DFT results

compound & symmetry & case & method & displacement of Sc from the lattice site in charge state +3 [Å] \\
\hline
quartz (SiO2) & P3_221 & substitutional scandium on the silicon site & DD-RSH-CAM & 2.22 \\